Simulation summary

α-AlF3(11-20) surface, ligand transfer F* + AlCl(CH3)2 → Cl* + AlF(CH3)2, which hands Cl to a top Al atom (originally bonded to 5 F), 1.39 nm² supercell / ωB97M-V//r2SCAN+rVV10 (remark: r2SCAN+rVV10 missed its lab check on barriers; a higher saddle may lie on the way; a lower path may exist) / activation barrier (from the adsorbed state): 0.15 eV / transition-state energy (relative to the separated reactants): -1.80 eV / reverse barrier (from the adsorbed products): 0.21 eV
a Si dangling bond (backed by two C and one N) with added SH near the interface of nitrided SiO2 on 4H-SiC(11-20), 0.7 Å into the 4H-SiC from interface 1 / r2SCAN (remark: one site in one model; shallow levels aren't counted; a lower structure may be missing; its depth differs with its charge) / stable charge across the gap of 4H-SiC: 0.00 e
CH3F adsorbed on bare monoclinic HfO2(-111), coverage 0.76 per nm², intact / r2SCAN+rVV10 / deformation energy of the surface: 0.08 eV / deformation energy of the adsorbate: 0.04 eV / interaction energy of the deformed adsorbate and surface: -0.92 eV / nonlocal dispersion term of the adsorption energy: -0.17 eV / zero-point energy change on adsorption: 0.05 eV / highest harmonic wavenumber of the adsorbate: 3168 cm-1
Ge(100)-2×1 saturated with one SH and one H per dimer (SH groups aligned on one side of the row), band of the symmetric C-H stretch of CH3 bonded to Si (3 modes per cell) at the reacting site after the step S-H* + SiMe3(NMe2) → S-SiMe3* + HNMe2, 1.3 nm² surface cell / r2SCAN+rVV10 (remark: not checked against measurements; the product may have lower forms) / infrared intensity (per cell, field normal to the surface): 4.5 km/mol
Rh2Si (space group #62), N interstitial defect neighboring a missing Rh atom, vacant Rh 4c position whose closest neighbor is Si, 2.47 Å away / RPBE + defect scattering theory (remark: not checked against measurements) / residual resistivity in the dilute limit (averaged over directions): 52.8 μΩ cm per at.%
otherwise bare GaAs(110), reaction In(CH3)2* → InCH3* + CH3* (decomposition of an adsorbed fragment; the group's CH3 moves to a surface Ga atom that is three or more bonds from its site, and its In atom bonds to a surface As atom that is two bonds from its site) at two bonded surface atoms (Ga-CH3 and As-In(CH3)2), 1.35 nm² supercell / RPBE//r2SCAN+rVV10 (remark: not checked against measurements; the surface rearranged as it relaxed) / reaction energy (to the product, at the best site found): -0.20 eV
MoC (space group P-6m2), W migration by the vacancy mechanism, on Mo's site, paired with a vacancy of Mo / r2SCAN (remark: this method missed its lab check) / activation energy of diffusion at a fixed vacancy concentration: 3.40 eV
Ti2N (space group P42/mnm), Ga on N's site / r2SCAN / magnetic moment of Ga: 0 μB / relaxation volume: 19.6 Å³ / shortest Ga-Ti distance: 2.31 Å
Si-O bond breaking by F⁻(aq) in SiGe modeled as a Si(GeH3)3-OH cluster, 3 additional explicit H₂O, etchant at 1 mol L⁻¹, associative reaction path / r2SCAN-D4/SMD//B3LYP-D4 (remark: this method missed its lab check) / Gibbs energy of the reactant complex relative to the separated reactants (25 °C): 12.3 kJ/mol / Gibbs energy of the first transition state relative to the separated reactants (Si-F forms, 25 °C): 43.0 kJ/mol / Gibbs energy of the intermediate relative to the separated reactants (adduct, 25 °C): 29.0 kJ/mol / Gibbs energy of the second transition state relative to the separated reactants (Si-O breaks and 2 H transfers, 25 °C): 78.5 kJ/mol / Gibbs energy of the product complex relative to the separated reactants (25 °C): 77.0 kJ/mol
aqueous conversion of [Fe(C2H8N2)3]³⁺ (octahedral, doublet, ligand bound by 6 amine N) to [Fe(C2H8N2)3]³⁺ (octahedral, sextet, ligand bound by 6 amine N), ligand, in any protonation state: ethylenediamine / PBE0-D3(BJ)/SMD//B3LYP-D4 with no outer waters (remark: not checked against measurements) / standard Gibbs energy change at 25 °C: -5.4 kJ/mol
CHCHCCH(O)CH2CHCC(ads) → CHCHCCHO(ads) + CH2CHCC(ads) on Rh(100) / optB88-vdW//rev-vdW-DF2 (remark: not checked against measurements) / reaction energy (each species adsorbed separately): -0.80 eV
Co(acac)2 adsorbed on Si-terminated CoSi2(111) precovered with 5.4 Cl per nm², 1.49 nm² cell, acac: acetylacetonate / rev-vdW-DF2 / net Bader charge on the adsorbate: -1.03 e / work function change on adsorption: -1.03 eV / highest harmonic wavenumber of the adsorbate: 3104 cm-1
amorphous-phase W30Si45C25, quenched from the melt / r2SCAN on PBEsol geometries (remark: some light atoms bonded to each other; a learned potential made the glass) / density of states at the Fermi level: 0.31 states/(eV atom)
tetragonal barium titanate, substitutional Pd impurity at the Ba site / G0W0 from r2SCAN + r2SCAN relaxation energies (remark: the perfect host is probably unstable at 0 K; less sure for a partly filled d or f shell; a charge may not be stable; the host's gap is unsure; a doubtful quasiparticle; not converged with the cell's size; not checked against measurements) / transition level above valence band (-1/-2): 3.28 eV
initially bare Mo(100), after adsorbing 7.6 Br per nm², removal of one surface atom as Mo(g), 0.79 nm² cell / rev-vdW-DF2//r2SCAN+rVV10 (remark: not checked against measurements; an upper bound; r2SCAN+rVV10's magnetism here may be an artefact) / removal energy (at the easiest site found, with any ligands taken from the surface): 7.24 eV
InGaZnO4 (space group P2/m), vanadium (V, which isn't a vacancy) on Ga's site, Ga and Zn ordered in rows, charge 0, spin 1, about Cs symmetry / HSE06 / net spin on all the Ga atoms: 0.01 electrons / net spin on all the In atoms: 0.01 electrons / net spin on all the O atoms: 0.12 electrons / net spin on all the V atoms: 1.85 electrons / net spin on all the Zn atoms: 0.01 electrons
2H-molybdenum ditelluride (space group #194), substitutional Ag impurity at the Mo site / r2SCAN+rVV10 with HSE06 band edges (remark: a further charge may be stable) / highest stable charge: 1 e
bixbyite indium oxide (space group #206), substitutional As impurity at the O site, net spin moment: 1 μB for charge +4, 0 μB for charge +3 / HISS (remark: it has rearranged away from the named sites; one charge is never the lowest (negative U); the host also self-traps holes; such values missed their lab check) / emission width at 0 K (hole capture at charge +3): 0.41 eV
corundum (alumina), substitutional C impurity at the O site, overall spin moment 0 μB when the defect charge is +6, 1 μB when it is +5, metastable arrangement when it is +5 / r2SCAN (remark: it has rearranged away from the named sites; one charge is never the lowest (negative U); the same atoms are lower as another defect; an unsure charge correction; such energies were too low in their lab check) / vertical emission energy if radiative (electron capture at charge +6): 3.58 eV / vertical photoionization energy (hole release from charge +6): 3.57 eV
amorphous Ga-Zn oxide (Ga:Zn = 2:1), O atom (bonded to 2 Ga and 1 Zn at 1.85 to 1.88 Å) (the higher in coupling of 2 such), defect-free, quenched sample 8 / LAK on r2SCAN geometries (remark: such values missed their lab check; a learned potential made the glass) / quadrupole coupling C_Q of ¹⁷O: 5.05 MHz
beta-Si3N4 (space group P63/m), Rh on Si's site, charge +1, no free-carrier scattering, 1e20 defects/cm³, averaged over directions / HSE06 (partly with r2SCAN force constants) + T-matrix and Boltzmann transport (remark: the same calculation in r2SCAN missed its lab check on dopants that give free carriers; the defect's scattering is probably a little low; may not be converged in the phonon mesh; this method makes the pure crystal's conductivity far too high; a defect's relative effect may be much too large) / reduction of the lattice thermal conductivity at 300 K: 69 %
SnS-type monolayer of Ge2SSe (Ge and S above, Ge and Se below), PE phase, fixed FE cell / PBEsol (remark: not checked against measurements) / energy relative to the polar form: 77.36 meV per 4-atom cell
zirconium silicate (ZrSiO4) (space group #141), substitutional Au impurity at the Zr site / r2SCAN with HSE06 band edges (remark: spin-orbit coupling matters here, and is left out; less sure for a partly filled d or f shell; the host's gap may be too narrow) / transition level above valence band (-2/-3): 4.80 eV / transition level below conduction band (-2/-3): 1.65 eV
amorphous InGaZnO_x (In/Ga/Zn molar ratio 4/2/3), Ga atom (neighbours O at 1.84, 1.86 and 1.89 Å; H at 1.52 Å; nearest metal In at 3.05 Å; 1.52 Å from the defect) at an O vacancy with one H 2.2 Å away (charge -1; as H on metal; the missing O was bonded to 2 In and 2 Ga; the metals nearest to the vacant site are In at 1.5 Å, Zn at 1.7 Å, In at 2.3 Å, Ga at 2.8 Å and Ga at 3.7 Å) / LAK on r2SCAN geometries (remark: such values missed their lab check; a learned potential made the glass; metals trap two of the electrons, and in HSE06 such forms are almost never as stable as charge +1) / quadrupole coupling C_Q of ⁷¹Ga: -25.9 MHz / field-gradient asymmetry η: 0.37
a-SiO2 with a surface fluorine concentration of 4.1 at./nm², etch step (*O)SiF3 + HF(g) + NH3(g) → *OH + NH3(g) + SiF4(g) (HF breaking the last Si-O back bond, with NH3 as the proton's relay; once the site has reacted with 2 HF), Si center with bond distances of 1.56, 1.57 and 1.57 Å to F and 1.60 Å to O before reaction, 1.60 Å bond cleaved, 1.45 nm² simulation cell / r2SCAN+rVV10 (remark: one edge is a state of the slab's back; one patch of a glass that a learned potential made; one site of one small amorphous model; the surface is metastable, as it has a lower form) / highest occupied level of the slab (before the step, relative to vacuum): -8.70 eV / lowest unoccupied level of the slab (before the step, relative to vacuum): -2.14 eV / highest occupied level of the slab (after the step, with any gaseous product gone, relative to vacuum): -8.47 eV / lowest unoccupied level of the slab (after the step, with any gaseous product gone, relative to vacuum): -1.99 eV
cation-codoped polar orthorhombic HfO2 containing Y (12.5% of cation sites) and Mo (6.25% of cation sites), zero stress, single Hf26Y4Mo2O64 SQS, homogeneous polarization switching via the tetragonal phase / r2SCAN+rVV10 (remark: this method missed its lab check; probably an upper bound; real films switch at far lower fields) / intrinsic coercive field from the path's steepest slope (forward): 11.7 MV/cm / intrinsic coercive field from the path's steepest slope (backward): 9.6 MV/cm
complex of Zr(CH3)2F2 with Al(CH3)2F formed when Zr(CH3)F3 and Al(CH3)3 exchange ligands in the gas phase, singlet state / ωB97X-D3(BJ) / Zr-F distance (bond that the reaction breaks): 2.17 Å / Zr-F Mayer bond order (bond that the reaction breaks): 0.37 / Al-C distance (bond that the reaction breaks): 4.38 Å / Al-C Mayer bond order (bond that the reaction breaks): 0.00 / Zr-C distance (bond that the reaction forms): 2.20 Å / Zr-C Mayer bond order (bond that the reaction forms): 1.08
a-SiO2 on monolayer MoS2, Si atom (bonded to 4 O at 1.58 to 1.76 Å; 2.3 Å from the defect's centre; 2.9 Å into the amorphous SiO2 from the interface) at an O vacancy (charge +2; 2.7 Å into the amorphous SiO2 from the interface) in a stack / PBEsol ΔSCF on HSE06+D3(BJ) geometries (remark: atoms' shifts narrowly missed their lab check; one small model of the interface; atoms move off their sites; not converged with the cell's size; the frozen core made Si's shifts 12% too large in test molecules) / core-level Si 2p binding-energy shift (relative to the mean line inside the amorphous SiO2 without the defect): 1.20 eV / initial-state part of the Si 2p shift (relative to the mean line inside the amorphous SiO2 without the defect): 2.09 eV / final-state (screening) part of the Si 2p shift (relative to the mean line inside the amorphous SiO2 without the defect): -0.89 eV
clean Ru(0001), C atom (bonded to O and 2 C, and to Ru of the surface; C-O 1.30 Å, C-C 1.46 to 1.49 Å, C-surface Ru 2.48 Å) of intact adsorbed Ru(acac)3, coverage 0.63 × 10¹⁴ cm⁻² / PBEsol ΔSCF on r2SCAN+rVV10 geometries (remark: not checked against measurements; partly dissociated, with a bond stretched by over 18%) / core-level C 1s binding-energy shift (relative to C bonded to 4 H in gaseous CH4, after adding the adsorbate-free surface's work function): 0.39 eV
AlInS2Se monolayer (α-In2Se3 type, S-Al-Se-In-S bottom to top), relative to the fourfold-metal-below polar form and on its lattice, a polar AbBaC stacking / r2SCAN (remark: not checked against measurements) / energy relative to the polar form: -12.54 meV per 5-atom cell
trimolybdenum silicide (Mo3Si) (space group #223), substitutional Ge impurity at the Mo site / r2SCAN (remark: not checked against measurements) / solution energy (against bulk Ge and bulk Mo): 2.21 eV
amorphous Ga-Zn-O with Ga:Zn = 1:2, Zn atom (neighbours O at 1.93 and 1.97 Å; H at 1.64 Å; nearest metal Zn at 2.78 Å; 1.58 Å from the defect) at an O vacancy holding one H (charge 0; as H on metal; the missing O was bonded to 4 Zn; nearest metals Zn at 1.5 Å, Zn at 1.6 Å, Zn at 1.8 Å, Zn at 2.4 Å and Zn at 3.5 Å) / LAK on r2SCAN geometries (remark: not checked against measurements; a learned potential made the glass; the isotropic part lacks core polarization; this form is never the stable one in HSE06) / isotropic ⁶⁷Zn hyperfine coupling: -33.0 MHz / principal ⁶⁷Zn hyperfine value (smallest in size): -19.4 MHz / principal ⁶⁷Zn hyperfine value (middle in size): -37.6 MHz / principal ⁶⁷Zn hyperfine value (largest in size): -42.0 MHz